First-principles data

* PtNiGeSi, thin film exposing the (010) face, with a thickness of about 12 Å: DFT-PBE electron work function 4.69 eV
* Li2PdAl (F-43m), (110) slab, film 6.5 angstroms in thickness: DFT-PBE electron work function 3.63 eV
* NiS, (001) film, about 14 Å thick: DFT-PBEsol electron work function 5.25 eV
* Rb2SbCl6, (111) film, about 12 Å thick, with Na for the outermost Rb: DFT-PBEsol electron work function 5.88 eV
* AgIn (C2/m), (100) slab, film 7.3 angstroms in thickness: DFT-PBE electron work function 4.14 eV
* Mo3Sn (P63/mmc), (0001) slab, film 4.7 angstroms in thickness: PW91 electron work function 4.89 eV
* NiAs-type nickel antimonide, (11-20) slab, film 5.9 angstroms in thickness: DFT-r2SCAN electron work function 4.64 eV
* CoNiSi2 (P21), (100) surface, 13.2 Å film: DFT-PBE electron work function 4.92 eV
* Ni2GeSi (Pmn21), (010) slab, film 10.5 angstroms in thickness: DFT (LDA) electron work function 4.66 eV
* AgSe, thin film exposing the (110) face, t ≈ 10 Å, outermost Se atoms replaced with Br: r2SCAN+SOC electron work function 6.04 eV
* RuCo4 (C2/m), (001) slab, film 5.3 angstroms in thickness: DFT-r2SCAN (remark: doubtful) electron work function 4.34 eV
* CoFe (P-6m2), (11-20) slab, film 6.2 angstroms in thickness: DFT-PBE (remark: not the ground state) electron work function 4.23 eV